Simulation summary

| crystal | case | theory | remark | result |
|---|---|---|---|---|
| amorphous InGaO_x (In/Ga = 1/1) | O atom (neighbours Ga at 1.84 Å (which has 3 O), Ga at 1.87 Å (5 O), In at 2.18 Å (5 O); 3.15 Å from the defect) at an O vacancy holding one H (charge 0; as H on metal; the missing O was bonded to 1 In and 2 Ga; nearest metals Ga at 1.8 Å, In at 2.1 Å, Ga at 2.8 Å, In at 3.5 Å and Ga at 3.7 Å) | r2SCAN | a learned potential made the glass; it may ionize in a larger cell; this form is never the stable one in HSE06 | l = 0 component of the spin population in the atom's PAW augmentation sphere 0.006 electrons; p contribution to the atom's net spin in its projector augmented-wave (PAW) sphere 0.051 electrons |
| amorphous In-Ga-Zn oxide (In:Ga:Zn = 5:1:6) | Zn atom (neighbours O at 1.91, 1.91 and 2.15 Å; nearest metal Ga at 2.78 Å; 1.67 Å from the defect) at an O vacancy holding one H (charge 0; as H on metal; the missing O was bonded to 1 In, 1 Ga and 1 Zn; nearest metals Zn at 1.7 Å, Ga at 1.8 Å, In at 2.3 Å, Zn at 3.4 Å and Zn at 3.5 Å) | HSE06 on r²SCAN geometries | a learned potential made the glass; it may ionize in a larger cell; this form is never the stable one in HSE06 | l = 0 component of the spin population in the atom's PAW augmentation sphere 0.029 electrons; p contribution to the atom's net spin in its projector augmented-wave (PAW) sphere 0.043 electrons; d contribution to the atomic spin moment inside the PAW sphere 0.016 electrons |
| amorphous GaZnO_x (Ga/Zn = 5/1) | Ga atom (neighbours O at 1.88, 1.92, 1.96 and 1.97 Å; H at 1.68 Å; nearest metal Zn at 2.78 Å; 1.68 Å from the defect) at an O vacancy with one H 2.3 Å away (charge 0; as H on metal; the missing O was bonded to 3 Ga; the metals nearest to the vacant site are Ga at 1.8 Å, Ga at 2.0 Å, Ga at 2.2 Å, Ga at 3.1 Å and Zn at 3.4 Å) | LAK on r²SCAN geometries | a learned potential made the glass; this form is never the stable one in HSE06 | l = 0 component of the spin population in the atom's PAW augmentation sphere -0.003 electrons; p contribution to the atom's net spin in its projector augmented-wave (PAW) sphere 0.001 electrons; d contribution to the atomic spin moment inside the PAW sphere 0.006 electrons |
| amorphous InGaZnO4 (cooled at 270 K/ps) | In atom (neighbours O at 2.05, 2.06, 2.12, 2.27 and 2.33 Å; nearest metal In at 3.28 Å; 6.58 Å from the defect) at an O vacancy holding one H (charge 0; as H on metal; the missing O was bonded to 2 In and 1 Zn; nearest metals In at 2.0 Å, Zn at 2.1 Å, In at 2.6 Å, Ga at 3.2 Å and Ga at 3.3 Å) | r2SCAN | a learned potential made the glass; it may ionize in a larger cell; this form is never the stable one in HSE06 | l = 0 component of the spin population in the atom's PAW augmentation sphere 0.010 electrons; p contribution to the atom's net spin in its projector augmented-wave (PAW) sphere 0.003 electrons; d contribution to the atomic spin moment inside the PAW sphere 0.000 electrons |